We ran r2SCAN ΔSCF on r2SCAN+rVV10 geometries on an O atom (bonded to C, and to Hf of the surface) of intact adsorbed CO2 on pristine (001) facet of m-HfO2 (surface coverage 0.95 nm⁻²) (remark: not checked against measurements; the surface is metastable, as it has a lower form) and found that its core-level O 1s binding-energy shift (relative to O bonded to C in gaseous CO2) is -3.40 eV, its initial-state part of the O 1s shift (relative to O bonded to C in gaseous CO2) is -0.85 eV and its final-state (screening) part of the O 1s shift (relative to O bonded to C in gaseous CO2) is -2.55 eV.